Task: estimate the r²SCAN on HSE06 geometries result for In on Hf's site next to Si on Hf's site in monoclinic HfO2 in P21/c (charge 0, spin 1/2, about C1 symmetry, nucleus: O with 1 O at 2.10 Å and 3 Hf at 2.10 to 2.16 Å, 2.1 Å from the atom with the most spin) (remark: a lower, rearranged state exists).
Answer: ¹⁷O quadrupolar coupling constant CQ -5.86 MHz and spin density integrated over the atom's Voronoi cell 0.448 electrons

Task: estimate the TASK result for an O vacancy with added N near the interface of amorphous Al2O3 on amorphous In3GaZn2O8 (0.4 Å into the amorphous Al2O3 from interface 2) (remark: one site in one model; shallow levels aren't counted; includes a wider rearrangement of the stack; a more oxidized form may be more stable).
Answer: stable charge state at the VBM of amorphous In₃GaZn₂O₈ 5 e

Q: What does HSE06-D3(BJ)//r²SCAN+rVV10 give for the etch step SF6(g) → 4 F (each on 1 Si) + SF2 (on 1 C) (SF6 breaking its S-F bond) on bare 4H-SiC(11-20) (1.07 nm² cell) (remark: not checked against measurements; a spin crossing wasn't calculated; its electronic state is in doubt)?
A: The reverse activation barrier, Ea,rev is 10.04 eV.

Q: What does GGA-PBEsol give for the band of the O-H stretch of weakly hydrogen-bonded OH bonded to Si (the higher in wavenumber of 2 such; one mode per cell) at the reacting site after the step O-SiMe3* + BCl3 → O-BCl2* + SiMe3Cl (earlier: SiMe3(NMe2) binds at O-H and loses NMe2 as HNMe2) on α-cristobalite SiO₂(101) surface with 4.9 single silanol groups per nm² (1.6 nm² supercell) (remark: not checked against measurements; the product may have lower forms)?
A: The integrated IR absorption intensity per cell, polarised along the surface normal is 73 km/mol.

Task: estimate the B3LYP-D4/C-PCM result for the first transition state in the aqueous cleavage of the Ti-N bond of Ti(NH2)3-NHTi(NH2)3 (a cluster model of a nitrogen-rich nitride of Ti) by H3PO4 (3 further explicit waters, etchant at 1 mol/L, a path on which the metal first binds the new group; at this point: Ti-O forms).
Answer: magnitude of the imaginary wavenumber 56 cm^-1 and ∠(incoming group···central atom–leaving group) 85 degrees

Q: What does HSE06 ΔSCF on r²SCAN+rVV10 geometries give for an O atom (bonded to H and C; donating an H bond to O) of intact adsorbed EtCOOH on clean anatase-TiO₂(101) slab (adsorbed at a surface density of 0.86 × 10¹⁴ per cm²)?
A: The O 1s binding energy (referenced to the vacuum level of the adsorbate-free surface, calibrated to one measured line) is 539.01 eV and the XPS chemical shift of O 1s from the substrate component is 3.37 eV.

Task: estimate the r²SCAN+rVV10 with HSE06 band edges result for substitutional Pt on the Sb site in BiSbTe₃ in P2/m, #10 (ordered alloy, at the chemical-potential limit that minimizes the defect formation energy, μ_Pt = -1.14 eV and μ_Sb = -0.23 eV referenced to the elements) (remark: an unsure finite-size correction; not checked against measurements).
Answer: ΔEf(q = +1) with the Fermi energy at the VBM 1.02 eV, ΔEf(q = 0) with the Fermi energy at the VBM 1.42 eV, ΔEf(q = -1) with the Fermi energy at the VBM 1.76 eV and energy of defect formation with the Fermi level at the gap centre 1.32 eV

Task: estimate the HSE06 hybrid DFT result for substitutional Ir on the Ti site in tetragonal TiSrO₃ (charge +2, spin 3/2, about C1 symmetry, nucleus: Ir with 6 O at 1.89 to 1.92 Å, part of the defect and with the most spin) (remark: some of the distortion may be the host's own).
Answer: spin density integrated over the atom's Voronoi cell 1.606 electrons, s-orbital spin population in the atom's PAW sphere 0.089 electrons, p-projected spin magnetization within the atom's PAW sphere 0.009 electrons, atomic d spin population ρd (PAW sphere) 1.637 electrons and atomic f spin population ρf (PAW sphere) -0.002 electrons

Q: What does r²SCAN+rVV10//rev-vdW-DF2 give for cyclo[CH2CH2CH2CH2CH2CH2CHCH] adsorbed on Ir(100) (remark: the same calculation in rev-vdW-DF2 missed its lab check)?
A: The Ead (negative = bound) is -2.38 eV and the E_form using CH₄ gas and H₂ gas as references is 5.35 eV.

Task: estimate the r2SCAN meta-GGA result for diffusion of the interstitial N along the coincidence interface of Si-terminated NiSi2(111) with Ti-terminated TiN(111) (matched at 7:12 surface cells, rotated by 10.9°, TiN strained by -2.8% and -2.8%) (remark: this method missed its lab check; an idealized interface).
Answer: E_seg relative to the same defect in bulk NiSi₂ (negative = bound) -2.28 eV

Task: estimate the harmonic transition-state theory on optB88-vdW//rev-vdW-DF2 result for dissociation of adsorbed CH₃CCH₂ into CH₃CCH* and H* on Al-terminated Ni₂Al₃(101̄1) (remark: the same calculation in rev-vdW-DF2 missed its lab check on barriers).
Answer: log10 k_fwd (s⁻¹) at 200 °C 8.5, log10 k_fwd (s⁻¹) at 300 °C 9.3, log10 k_fwd (s⁻¹) at 400 °C 9.9 and log10 of the reverse rate coefficient in s⁻¹ per surface site at 300 °C, for unit coverages of the reacting species 4.2

Task: estimate the r²SCAN+rVV10 result for antipolar Pbca-Hf₀.₅Zr₀.₅O₂ with 3.12% of the host cations replaced by strontium and 1.56% of the oxygen sites left vacant to compensate (film constrained in plane to the (111) net of the polar phase, biaxially strained by -1%, own lowest-energy orientation, alloy modeled by one Zr₁₆Hf₁₅SrO₆₃ SQS) (remark: not checked against measurements).
Answer: shortest edge length of the pseudo-cubic unit cell 5.011 Å, middle pseudocubic lattice parameter 5.077 Å and long-axis lattice parameter of the pseudocubic cell 5.236 Å

Q: What does HSE06 hybrid DFT give for interstitial Pt in CuAu-ordered AlGaAs₂ (alloy with ordered site occupancies) (remark: this charge state isn't settled)?
A: The nearest-neighbour Pt–Ga distance, charge state +1 is 2.41 Å.

Task: estimate the LAK on r²SCAN geometries result for an O atom (bonded to 3 In and 1 Ga; 2.66 Å from the defect) at an O vacancy holding one H (charge +1; as H on metal; the missing O was bonded to 3 In and 1 Ga; nearest metals In at 2.1 Å, In at 2.3 Å, In at 2.3 Å, Ga at 2.4 Å and Ga at 3.7 Å) in amorphous In-Ga-Zn-O (In:Ga:Zn = 3:2:1) (remark: such values missed their lab check; a learned potential made the glass).
Answer: C_Q(¹⁷O) 1.82 MHz

Q: What does PBEsol ΔSCF on r²SCAN+rVV10 geometries give for an F atom (bonded to Zr of the surface) of reacted CF2 (split into CHFO (with OH from the slab, on Zr) and F (on Zr)) on hydroxylated monoclinic ZrO2(-111), with 4.5 bridging OH per nm² (coverage 0.75 per nm²) (remark: not checked against measurements; other products may be lower)?
A: The F 1s XPS chemical shift referenced to the F atom bonded to C in the free CF₂ molecule is -7.04 eV.

Q: What does PBEsol ΔSCF on r²SCAN+rVV10 geometries give for a Si atom (in SiH3; bonded to 3 H, and to 5 Cu of the surface) of the adsorbed product of the step SiH4 → SiH3* + H* on clean Cu(110) surface (adsorbed at a surface density of 0.93 × 10¹⁴ per cm²) (remark: not checked against measurements; the product may have lower forms)?
A: The work-function-corrected Si 2p3/2 binding energy shift vs. Si with 4 bonded H neighbours in SiH₄ vapour (Φ of the adsorbate-free surface added) is -2.45 eV.

Q: What does ωB97X-D3(BJ) give for SiBr₂I₂ + HI → SiBrI₃ + HBr (gas-phase protonolysis)?
A: The ΔS‡(298 K, 1 bar) relative to separated reactants on the singlet surface is -148.1 J/(mol K) and the ZPE contribution to ΔH‡ relative to the separated reactants on the singlet surface is -1.3 kJ mol⁻¹.

Task: estimate the r²SCAN molecular dynamics result for a lattice S atom given an initial recoil energy in WS₂ (2H stacking, CN = 3 (W), N = 150 atoms, T = 0 K, lattice from r2SCAN+rVV10, recoil tilted ~3° from [0001̄], 128° from the vector to a bonded atom, impact parameter b = 0.2 Å for the W 4.7 Å downrange, E_PKA = 9.09 eV, single run).
Answer: number of S lattice sites left unoccupied 1, number of W lattice sites left unoccupied 0.00, residual misplaced atom count (interstitial, shifted or anti-site) 2, number of replacement atoms (excluding antisites) 0.00 and final PKA distance d_final from its starting site 2.2 Å

Task: estimate the LAK on r²SCAN geometries result for an O atom (bonded to 1 In, 1 Ga and 1 Zn; 3.40 Å from the defect) at an O vacancy with one H 3.7 Å away (charge -1; as H on metal; the missing O was bonded to 1 In, 1 Ga and 1 Zn; the metals nearest to the vacant site are In at 2.2 Å, In at 2.6 Å, Ga at 3.3 Å, Zn at 3.6 Å and Ga at 3.8 Å) in amorphous In-Ga-Zn-O (In:Ga:Zn = 2:1:1) (remark: such values missed their lab check; a learned potential made the glass; it may ionize in a larger cell; metals trap two of the electrons, and in HSE06 such forms are almost never as stable as charge +1; includes a lasting rearrangement of the glass).
Answer: C_Q(¹⁷O) 3.65 MHz

Q: What does r²SCAN+rVV10 give for the band of the antisymmetric deformation of CH3 bonded to Si (mixed with the antisymmetric deformation of CH3 bonded to N; 6 modes per cell) at the reacting site after the step SiMe3(NMe2) → SiMe3* + NMe2* on clean Ag(111) surface (1.2 nm² supercell) (remark: such values missed their lab check in r2SCAN+rVV10; the product may have lower forms)?
A: The harmonic vibrational frequency (intensity-weighted average) is 1435 cm^-1 and the harmonic frequency of the deuterated isotopologue (D replacing H) is 1036 cm^-1.

Task: estimate the rev-vdW-DF2 on r²SCAN+rVV10 geometries result for the reaction Ga-O + NH3 → Ga-NH2 + H-O of one molecule with one Ga-O bond in amorphous InGaZnO4 (at one 1.85 Å bond picked for a low product, with the attacked Ga bonded to 5 O, and the leaving O to 1 Ga and 2 In at angles of 97° and 150° to the bond) (remark: the same calculation in r2SCAN+rVV10 missed its lab check on reaction energies; a learned potential made the glass; other bonds change too; the search is unsure in glasses with a metal; the attacked bond doesn't fully break; includes a lasting rearrangement of the glass).
Answer: reaction energy relative to the gas-phase molecule and the pristine glass (negative = exothermic) 0.18 eV

Task: estimate the harmonic transition-state theory on RPBE//rev-vdW-DF2 result for Al(C₂H₅)₃* ⟶ Al(C₂H₅)₂* + C₂H₅* on Al/Co-terminated CoAl(110) with an Cl areal density of 4.4 atoms per nm² (0.91 nm² surface supercell) (remark: the saddle has no imaginary mode on a rigid slab; the layer rearranges into a higher form than its reference, and a lower one may exist; may be too fast, as any rise to the separated fragments isn't counted).
Answer: decadic logarithm of the reactive sticking coefficient at 300 °C in the absence of blocking by the layer -17.6

Q: What does RPBE on rescaled r²SCAN geometries give for the V_N–C complex in Ta₂N in P3̄1m, #162 (minimum-energy V_N site, C neighbors: 6 Ta) (remark: not checked against measurements; the lowest interstitial has a host atom off its site, which may take a high barrier to reach; in the undisturbed crystal it would dissolve less, bind to vacancies more strongly and perhaps move faster)?
A: The ZPE-uncorrected E_bind(C_i–vacancy) with attraction taken as positive is 2.10 eV and the vacancy trap binding energy for the carbon interstitial (attraction positive, r2SCAN ZPVE included) is 2.10 eV.

Q: What does r²SCAN+rVV10 give for the etch step (*N)3Si(OH) + H2O(g) → (*N)2Si(OH)2 + *NH (H2O breaking the Si-N back bond) on amorphous Si₃N₄ slab bearing 4.3 NH₂ and 4.3 NH per square nanometer of surface (Si site, starting coordination 1 O (1.65 Å) + 3 N (1.74, 1.75, 1.77 Å), rupture of the 1.77 Å bond, lateral cell area 1.16 nm²) (remark: its edge-sharing tetrahedra may be unusually reactive; one patch of a glass that a learned potential made; one site of one small amorphous model; the surface is metastable, as it has a lower form)?
A: The outward dipole moment of the cell with the products adsorbed, relative to the unreacted surface is -0.15 e Å.

Q: What does r2SCAN meta-GGA give for interstitial C near the interface of nitrided SiO2 on the polar faces of 4H-SiC (0.6 Å into the amorphous SiO2 from interface 2, the C face, (000-1), of 4H-SiC against nitrided SiO2, bonded to 1 N + 1 O + 1 Si at charge +2, bonded to 1 N + 1 O + 2 Si at charge -2, Fermi level at the VBM of 4H-SiC, against graphite) (remark: one site in one model; includes a wider rearrangement of the stack; not checked against measurements)?
A: The ΔHf (q = 0) is 2.58 eV, the ΔHf (q = -1) is 5.05 eV and the ΔHf (q = -2) is 8.16 eV.

Q: What does PBEsol ΔSCF on r²SCAN geometries give for an O atom (bonded to 3 Hf at 2.06 to 2.17 Å; 2.7 Å from the defect's centre; 4.7 Å into the monoclinic HfO2(010) from the electrode's outer plane) at Ti on Hf's site (2.9 Å into the monoclinic HfO2(010) from the electrode's outer plane) in a stack of monoclinic HfO₂(010) slab contacted on both sides by TiN(001), with a surplus of 7.5 O atoms nm⁻² (remark: atoms' shifts narrowly missed their lab check; one small model of the interface)?
A: The change in the same atom's O 1s binding energy on introducing the defect is -0.28 eV, the O 1s ΔBE, initial-state part (with defect minus without, same atom) is -0.23 eV and the final-state (screening) contribution to the O 1s binding energy shift relative to the same atom in the defect-free structure is -0.05 eV.

Q: What does HSE06 on r²SCAN geometries give for a Ga atom (bonded to 4 O; 3.87 Å from the defect) at interstitial H (charge -1; as H on metal; nearest metals Ga at 1.5 Å, In at 2.3 Å, Ga at 2.3 Å, Ga at 3.5 Å and Ga at 3.5 Å) in amorphous indium gallium oxide with an atomic In:Ga ratio of 1:5 (remark: such values missed their lab check; a learned potential made the glass; usually not the lowest form at this charge; includes a lasting rearrangement of the glass)?
A: The ⁷¹Ga C_Q is -29.9 MHz.

Task: estimate the r²SCAN on HSE06 geometries result for the complex formed by substitutional C on the N site and substitutional C on the N site in wurtzite AlN in P6₃mc, #186 (charge -1, spin 1/2, about Cs symmetry, nucleus: Al with 2 N at 1.89 Å and 2 C at 1.94 to 1.97 Å, 1.97 Å from the atom with the most spin) (remark: the isotropic part lacks core polarization).
Answer: ²⁷Al Fermi contact coupling A_iso -45.7 MHz and ²⁷Al anisotropic hyperfine constant b (A∥ = a + 2b) 12.9 MHz

Task: estimate the r²SCAN+rVV10 result for an unsupported (101̄0) nanosheet of 6 cation layers taken from the wurtzite polymorph of AlN (P6_3mc) (3×2 lateral cell (92 Å²), no adsorbates, 1 substitutional Lu at Al sites, dopants in the subsurface cation layer) (remark: not checked against measurements).
Answer: solution energy (taking up rock-salt LuN and giving off wurtzite AlN) 1.452 eV per Lu and dopant-induced shift in the vacuum-level step ΔE_vac (dopant side minus far side) -0.20 eV

Task: estimate the r2SCAN meta-GGA result for antimony at the Σ3 (110) twist boundary in body-centered cubic molybdenum (solute coverage of one atom per 0.84 nm²) (remark: only its sign was checked against measurements).
Answer: change in Griffith work of interfacial separation per solute atom (Rice-Wang, negative if embrittling), solute at the energetically preferred site on either fracture surface -2.55 eV and ΔW_sep (solute at its lowest-energy fracture-surface site) -0.48 J/m²

Q: What does r²SCAN+rVV10 give for the etch step CHF3(g) → CF (on 3 Ta) + F (on 1 Ta) + F (on 3 Ta) + H (on 1 Ta), where that H hasn't left its own atom, but only leans on the surface (CHF3 breaking its C-F bond) on θ-TaN(0001)-Ta termination, clean (surface unit cell of 0.89 nm²) (remark: a structure isn't fully relaxed; its electronic state is in doubt; the surface is metastable, as it has a lower form)?
A: The ZPE(TS) − ZPE(separated reactants) is -0.07 eV.

Q: What does LC-ωPBE-D3(BJ)/SMD//B3LYP-D4 give for aqueous H₂O₂/HF oxidation of the Si-H bond, with SiH(SiH₃)₂-H as a cluster model of silicon (3 additional explicit water molecules, 1 M preassociated etchant, single-step oxidation) (remark: this method missed its lab check)?
A: The G(TS) − G(separated reactants) at 25 °C for the step that forms Si–O and H–O, breaks Si–H and O–O and transfers 4 H is 164.9 kJ mol⁻¹.